Calculated properties

compound & theory & remark & harmonic free energy of adsorption at 10 Pa and 200 °C [eV] & harmonic free energy of adsorption at 10 Pa and 300 °C [eV] & harmonic free energy of adsorption at 10 Pa and 400 °C [eV] \\
\hline
SiBr3CH3 on the Si-terminated (10-12) surface of TaSi2 & rev-vdW-DF2 & this method missed its lab check on binding energies & 0.78 & 1.04 & 1.29 \\
NH3 adsorbed on the Ru (10-11) facet & r²SCAN+rVV10//rev-vdW-DF2 & the same calculation in rev-vdW-DF2 missed its lab check on binding energies & -0.22 & -0.01 & 0.20 \\
RhF3 adsorbed on Rh(111) & rev-vdW-DF2 & this method missed its lab check on binding energies; some starts fell apart, so it may be short-lived & -2.32 & -2.05 & -1.77 \\
SiF4 adsorbed on the Ir (211) facet & optB88-vdW//rev-vdW-DF2 & the same calculation in rev-vdW-DF2 missed its lab check on binding energies & 0.74 & 0.95 & 1.15 \\
CH3 adsorbed on the Pt (111) facet & RPBE//rev-vdW-DF2 & the same calculation in rev-vdW-DF2 missed its lab check on binding energies & -0.55 & -0.33 & -0.10 \\
AlH(CH3)I on the Al-terminated (110) surface of Al3Ti & rev-vdW-DF2 & this method missed its lab check on binding energies & -0.58 & -0.31 & -0.05 \\
BI3 adsorbed on the Mo (110) facet & r²SCAN+rVV10//rev-vdW-DF2 & the same calculation in rev-vdW-DF2 missed its lab check on binding energies; some starts fell apart, so it may be short-lived & -0.42 & -0.16 & 0.09 \\
SiH2F2 adsorbed on Si-terminated C54-TiSi2(111) & r²SCAN+rVV10//rev-vdW-DF2 & the same calculation in rev-vdW-DF2 missed its lab check on binding energies; some starts fell apart, so it may be short-lived & 0.69 & 0.93 & 1.16 \\
Si-terminated hexagonal MoSi2(10-11) with adsorbed MoI4 & rev-vdW-DF2 & this method missed its lab check on binding energies; the surface itself rearranges & -2.12 & -1.81 & -1.50 \\
I2 on the Si-terminated (111) surface of CoSi2 & optB88-vdW//rev-vdW-DF2 & the same calculation in rev-vdW-DF2 missed its lab check on binding energies; some starts fell apart, so it may be short-lived & 0.03 & 0.26 & 0.49 \\
SiCl3CH3 adsorbed on Ru/Si-terminated CsCl-type RuSi(110) & rev-vdW-DF2 & this method missed its lab check on binding energies & 0.74 & 0.98 & 1.21 \\
AlF adsorbed on the Al/Co-terminated CoAl(110) surface & rev-vdW-DF2 & this method missed its lab check on binding energies & -1.66 & -1.43 & -1.20 \\
cyclo[CH(SiI3)CHCHCHCH] adsorbed on Ni/Si-terminated NiSi(010) (axes b < a < c) & rev-vdW-DF2 & this method missed its lab check on binding energies & -0.94 & -0.61 & -0.27 \\
MoOCl4 on the Si-terminated (110) surface of Mo3Si & rev-vdW-DF2 & this method missed its lab check on binding energies & -2.05 & -1.77 & -1.48 \\
WI4 adsorbed on the W (110) facet & RPBE//rev-vdW-DF2 & the same calculation in rev-vdW-DF2 missed its lab check on binding energies; some starts fell apart, so it may be short-lived & -3.30 & -3.00 & -2.71 \\
SiCl3CH3 adsorbed on the Ni (111) facet & rev-vdW-DF2 & this method missed its lab check on binding energies & 0.72 & 0.95 & 1.18 \\